Calculated properties

Calculations on a pair made of a substitutional C impurity at the N site and a substitutional C impurity at the N site in hexagonal boron nitride (at the measured lattice, charge +1, spin 1/2, about C2v symmetry, nucleus: B with 1 N at 1.42 Å and 2 C at 1.51 Å, 1.51 Å from the atom with the most spin) with r²SCAN on HSE06 geometries yield a quadrupole coupling eQVzz/h of ¹¹B of 4.36 MHz and a net spin on the atom (in its Voronoi cell) of 0.043 electrons.